Compound  Symmetry  Case  Method  Result
monoclinic Co$_{3}$Li$_{2}$O$_{8}$W  Cc, monoclinic  -  r²SCAN  net magnetic moment μ 0.00 μ_B/atom
orthorhombic zinc metasilicate  Ibam, orthorhombic  uniaxial strain ε = -1% along [010]  PBEsol  CBM effective mass 0.46 m0
tetragonal IPbScSe$_{2}$  I$\bar{4}$m2, tetragonal  lattice parameters set to ScSnSe$_{2}$I values  PBEsol  average nearest-neighbour interatomic distance 2.731 Å; average of the 6 shortest interatomic distances from the Pb site 3.043 Å
trigonal BaBi$_{2}$Mg$_{2}$  P$\bar{3}$m1, trigonal  -  LDA  theoretical minimum direct band gap 0.619 eV